Simulation summary

Compound & System & Theory & Remark & Intrinsic-atomic-orbital (IAO) charge of N (ground state) [e] \\
\hline
Si$_{3}$N$_{4}$ on polar-face GaN & N atom (bonded to 3 Si at 1.72 to 1.75 Å; 3.2 Å from the defect's centre; 3.3 Å into the amorphous Si3N4 from the interface at the Ga face (0001) of GaN) at an N vacancy (charge +1; 3.7 Å into the amorphous Si3N4 from the interface at the Ga face (0001) of GaN) in a stack & HSE06 & one small model of the interface; includes a wider rearrangement of the stack & -1.10 \\
SiO$_{2}$-on-Si$_{3}$N$_{4}$ structure (model no. 2) & N atom (bonded to 3 Si at 1.70 to 1.75 Å; 6.5 Å into the amorphous Si3N4 from the interface) in a stack & HSE06 & one small model of the interface & -1.09 \\